Simulation summary

wurtzite GaN in P63mc, S on N's site next to a vacancy of Ga, in its lowest form at each charge by DD-r²SCAN (remark: not checked against measurements) => (0/-1) thermodynamic transition level above the valence band edge 1.82 eV, d(ET − EV)/dp, 0/-1 level -1 meV/GPa, ∂(E_CBM − ε(0/-1))/∂P 39 meV/GPa
atomic Rh adsorbed on Si-terminated MnP-type RhSi(011) (axes b < a < c) precovered with 15.2 Si per nm², 1.58 nm² cell by RPBE//rev-vdW-DF2 (remark: the same calculation in rev-vdW-DF2 missed its lab check on clean surfaces) => ΔE_form vs. Rh(s) -0.77 eV, ΔΔE_ads vs. clean surface (positive = weaker binding) -1.31 eV
Ge(100)-(2×1) slab, one SH plus one H per dimer, every SH on the same row side, etch step (*Ge)2(*GeH)Ge(SH) + HF(g) + H2O(g) → (*Ge)2GeF(SH) + *GeH2 + H2O(g) (HF breaking the Ge-Ge dimer bond, with H2O as the proton's relay), at a site where one Ge atom starts bonded to S at 2.26, Ge at 2.45, Ge at 2.46, Ge at 2.50 Å, 1.28 nm² cell by r²SCAN+rVV10 (remark: not checked against measurements) => E_coads of both molecules before reaction (negative if bound) -1.16 eV, reaction energy at infinite separation of both reactants and products -0.39 eV, ΔE from separated reactants to adsorbed products, prior to desorption -0.77 eV, E_des of the gaseous product 0.38 eV
dried amorphous SiO2, with strained, exposed Si and 1.4 free OH per nm², reaction O-H* + InMe3 → O-InMe2* + CH4 (first ligand exchange), 1.45 nm² cell by HSE06-D3(BJ)//r²SCAN+rVV10 (remark: not checked against measurements; one patch of a glass that a learned potential made) => energy of reaction ΔEr (reactants and products both separated) -1.70 eV, reaction energy ΔEr before product desorption, referenced to the separated reactants -1.84 eV, gaseous product desorption energy 0.14 eV
amorphous InGaZnO4, O atom (bonded to 2 In, 1 Ga and 1 Zn; 2.81 Å from the defect) at an O vacancy holding one H (charge -1; as H on metal; the missing O was bonded to 1 In and 2 Ga; nearest metals Ga at 1.7 Å, Ga at 1.8 Å, In at 2.4 Å, Zn at 2.8 Å and Zn at 3.2 Å) by r2SCAN (remark: not checked against measurements; a learned potential made the glass; metals trap two of the electrons, and in HSE06 such forms are almost never as stable as charge +1; without the cell's charged background, about 0.2 eV higher per unit of positive charge; with the core hole its sign may differ) => ΔEB(O 1s, initial state) with respect to the pristine-film O average -0.27 eV, change in the atom's initial-state O 1s binding energy on introducing the defect -0.28 eV
the reaction Ni(dmap)2* → Ni(dmap)* + dmap* on Al/Ni-terminated NiAl(110) precovered with 11.0 H per nm², 1.64 nm² cell, dmap: 1-dimethylamino-2-propoxide by harmonic transition-state theory on optB88-vdW//rev-vdW-DF2 (remark: the same calculation in rev-vdW-DF2 missed its lab check on clean surfaces' barriers; the barrier may be far too high, as the path may not begin at the reactant's lowest pose; the saddle has no imaginary mode on a rigid slab; the surface itself rearranges; a lower path may have been missed; any barrier to entering the layer is left out; DFT didn't follow the whole path; may be too fast, as any rise to the separated fragments isn't counted) => common logarithm of the reaction probability per surface collision from the gas phase at 300 °C, layer blocking not included 0.0
Ru(0001), with a quarter layer of O in hcp hollows (2×2), C atom (in C12H9Co2O6; bonded to C and 2 Co, and to 2 Ru of the surface) of reacted dicobalt hexacarbonyl tert-butylacetylene (split into C12H9Co2O6 (on O and Ru) and H (on Ru)), coverage 0.57 per nm² by r²SCAN ΔSCF on r²SCAN+rVV10 geometries (remark: its lab check passed, but had no case like this; other products may be lower) => BE(C 1s) relative to the Fermi edge with single-line experimental calibration 283.92 eV
baddeleyite-type HfO2, yttrium replacing hafnium adjacent to tin replacing hafnium, charge 0, spin 1/2, about C1 symmetry, nucleus: Hf with 7 O at 2.03 to 2.20 Å, 2.2 Å from the atom with the most spin by PBEsol on HSE06 geometries (remark: the isotropic part lacks core polarization) => A_iso(¹⁷⁷Hf) -8.62 MHz, ¹⁷⁷Hf anisotropic hyperfine parameter b (A∥ = a + 2b) -0.37 MHz
B4 ZnO, vacant oxygen site adjacent to silver replacing zinc, charge +2, spin 1/2, about Cs symmetry, nucleus: O with 4 Zn at 1.96 to 1.97 Å, 5.19 Å from the atom with the most spin by PBEsol on HSE06 geometries => isotropic ¹⁷O hyperfine constant A_iso -2.68 MHz, anisotropic ¹⁷O hyperfine coupling constant b (A∥ = a + 2b) -3.05 MHz, ¹⁷O NQCC -0.70 MHz, Voronoi spin population of the atom 0.018 electrons
reaction Mo(cyclo[CCHCHCHCH])(Cp)* → Mo(Cp)* + cyclo[CCHCHCHCH]* on Si-terminated hexagonal MoSi2(10-11) by rev-vdW-DF2 (remark: this method puts whole depositions too far uphill) => reaction energy with each species adsorbed separately -0.34 eV
wurtzite Al0.67Sc0.33N(0001) film sandwiched between two Ir(111) electrodes under short-circuit boundary conditions, 8 cation planes thick, ordered alloy with zigzag chains of the rarer cation, fcc Ir strained to fit the film, abrupt single-domain model, polarized from bottom to top, with one N vacancy in the outermost layer at the top interface, one per 55 Å², neutral cell, planes counted from the interface that the polarization points away from by r²SCAN+rVV10 (remark: not checked against measurements) => defect-induced band shift in cation layer 7 with respect to the Fermi level -0.43 eV, defect-induced band shift in cation layer 8 with respect to the Fermi level -0.43 eV
4H-SiC, vanadium replacing silicon, 4H polytype, charge -1, spin 1, on the quasi-cubic site of Si, about C3v symmetry, nucleus: Si with 4 C at 1.88 to 1.90 Å, 4.39 Å from the atom with the most spin, mean of 3 alike by HSE06 (remark: the isotropic part lacks core polarization) => ²⁹Si a_iso -0.73 MHz, ²⁹Si dipolar hyperfine coupling T (A∥ = a_iso + 2T) -0.18 MHz
wurtzite AlN with Zn on 16.7% of the cation sites and Si on 16.7% of the cation sites, (0001) film at +3% biaxial strain, one quasi-random Al32Zn8Si8N48 cell, lowest unconstrained path found for polarization reversal in 48 formula units by HSE06 on r²SCAN+rVV10 geometries => computed E_gap (at the transition state) 3.48 eV
diamond cubic Si in Fd-3m, silicon interstitial adjacent to a substitutional bismuth dopant, net spin 1 μB at charge 0 and 0 μB at charge -1 by HISS (remark: it has rearranged away from the named sites; such barriers missed their lab check, and real ones can be far lower) => classical thermal barrier for electron capture from the 1D configuration-coordinate model, starting charge state 0 0.52 eV, Marcus barrier for electron capture in charge state 0 0.32 eV
GeH(SiH3)2-H + CH3CO3H + HF in water, oxidation at the Ge-H bond (cluster model of SiGe), 3 further explicit waters, etchant at 1 mol/L, its parts already together, one-step oxidation by ωB97M-V/C-PCM//B3LYP-D4 (remark: this method missed its lab check; probably too high, as this functional overestimates saddles with a long O-O bond) => activation free energy ΔG‡ with respect to the isolated reactants for Ge–H/O–O cleavage and Ge–O/H–O formation with 2 H transferred at 25 °C 134.4 kJ mol⁻¹
reaction Si3H8* → SiH3SiH2SiH2* + H* on Ru/Si-terminated CsCl-type RuSi(110) precovered with 12.3 O per nm², 0.97 nm² cell by RPBE//rev-vdW-DF2 (remark: the layer has a lower arrangement that the search missed; the surface itself rearranges; counts from the reactant's rearranged layer; the search may have missed a lower arrangement of the layer; may include a further rebuilding of the surface; any barrier to entering the layer is left out) => ETS relative to the gas-phase reactant 1.45 eV
antiferrodistortive SrTiO3, sodium replacing strontium adjacent to sodium replacing strontium, charge -1, spin 1/2, about C1 symmetry, nucleus: Sr with 12 O at 2.63 to 2.92 Å, 2.92 Å from the atom with the most spin by DD-PBE0 on HSE06 geometries (remark: this charge is never the stable one; some of the distortion may be the host's own) => CQ(⁸⁷Sr) 8.05 MHz, Voronoi spin population of the atom -0.003 electrons
GaP (F-43m) with C replacing 1.56% of the P atoms (3.9×10²⁰ cm⁻³), periodic array of neutral dopants, at the undoped r2SCAN lattice, no spin-orbit coupling by LAK on r²SCAN geometries (remark: not checked against measurements) => energy of the VBM above the Fermi level for the undoped host at the same hole concentration, assuming rigid bands 0.132 eV, DOS at the Fermi level in the rigid-band approximation (undoped host, same hole density) 4.5e+21 per eV per cm³
ZrB2 in P6/mmm, Mn on B's site by r2SCAN => Bader charge on Mn -0.26 e, local magnetic moment on Mn 2.90 μ_B, trace of the relaxation volume tensor 12.3 Å^3, d_min(Mn-B) 2.00 Å
the reaction CH3OH* → CH3* + OH* on Mo(110) precovered with 2.3 (Cp) per nm², 1.75 nm² cell by RPBE//rev-vdW-DF2 (remark: any barrier to entering the layer is left out) => ETS relative to the gas-phase reactant 1.07 eV
MgO in Fm-3m, boron replacing magnesium adjacent to aluminum replacing magnesium, in its lowest form at each charge by HSE06 (remark: the supercell may bias an open shell's anisotropy; not checked against measurements) => shift of the defect formation energy on -1.5% hydrostatic volume change, q = +1, Fermi level pinned at the valence band maximum -37 meV, shift of the defect formation energy on +1.5% hydrostatic volume change, q = +1, Fermi level pinned at the valence band maximum 31 meV, ΔEf at -2% biaxial strain in the (001) plane, lowest-energy defect orientation, q = +1, EF = E_VBM -77 meV, ΔEf at +2% biaxial strain in the (001) plane, lowest-energy defect orientation, q = +1, EF = E_VBM 34 meV, formation energy at -1% strain under [110] uniaxial stress relative to the unstrained crystal, charge state +1, energetically most favourable orientation, Fermi level at the valence band maximum -45 meV, formation energy at +1% strain under [110] uniaxial stress relative to the unstrained crystal, charge state +1, energetically most favourable orientation, Fermi level at the valence band maximum 11 meV
anatase TiO2 in I41/amd, Ni on Ti's site, charge -2, spin 1, about D2d symmetry, nucleus: O with 2 Ti at 1.86 to 1.87 Å and 1 Ni at 2.09 Å, 2.09 Å from the atom with the most spin, mean of 2 alike by HSE06 => ¹⁷O HFC principal value Aii (lowest in magnitude) -13.4 MHz, intermediate-magnitude principal value of the ¹⁷O hyperfine tensor -13.7 MHz, ¹⁷O A-tensor eigenvalue of largest magnitude -27.0 MHz, core correction A1c to the ¹⁷O Fermi-contact hyperfine coupling 2.92 MHz
monoclinic ZrO2, yttrium replacing zirconium adjacent to chlorine replacing oxygen, charge -1, spin 1/2, on the O site with 3 Zr at a mean 2.09 Å, about C1 symmetry, nucleus: Zr with 6 O at 2.09 to 2.29 Å and 1 Cl at 2.46 Å, with the most spin by r²SCAN on HSE06 geometries (remark: hardly checked against measurements for such a metal; the orbital term is left out, and may be large; the isotropic part lacks core polarization; in a test radical the isotropic part was over 25% off the all-electron value) => Zr-91 spin-dipolar hyperfine constant A_dip (A∥ = A_iso + 2A_dip) 8.26 MHz
ordered Hf0.5Zr0.5O2 in Pc, rhodium replacing hafnium, polar orthorhombic phase, Hf and Zr in alternate (001) planes, charge 0, spin 1/2, about C1 symmetry, nucleus: Zr with 7 O at 2.08 to 2.30 Å, 3.65 Å from the atom with the most spin by PBEsol on HSE06 geometries => Voronoi spin population of the atom 0.004 electrons